Calculated properties

clean (100)-oriented TiN surface, surface Ti atom (bonded to 5 N, and to C of the adsorbate; level with the adsorbate-free surface's top heavy atom) beside intact adsorbed MeCHO, coverage 0.86 per nm² by r²SCAN ΔSCF on r²SCAN+rVV10 geometries (remark: its lab check passed, but had no case like this; its calibration, in a metal, may not carry over) → Ti 2p3/2 BE (vs. EF, one-point calibration to experiment) 454.99 eV